Calculated properties

Be_In at the Au(001)/InP(001) interface, 1.43·10¹⁴ at./cm² / HSE06 (remark: an idealized interface; the same calculation in r2SCAN failed its lab check on Si and Ge) / energy at the In site in bulk InP relative to the main interface site: 0.72 eV / energy relative to the main interface site (In site, third atomic layer of InP): 0.00 eV
P-4m2 Ga2AsP(112) [zincblende (110)] on I-42d CuAlSe2(110), fit 2 / HSE06 (remark: not checked against measurements) / VBO (Ga2AsP − CuAlSe2): 0.38 eV / CBO (Ga2AsP − CuAlSe2): -0.17 eV